Calculated properties

## rhombohedral CdZn₃S₃Se (R3m, No. 160), -1.5% axial strain along [0001] at fixed cross-section
DFT-LDA results
calculated direct band gap: 1.304 eV

## W2CoNi (Pmmm)
RPBE results
electronic density of states near the Fermi level (within about 0.2 eV): 0.713 states/eV per atom
mean Fermi velocity ⟨vF⟩: 3.604 10⁵ m/s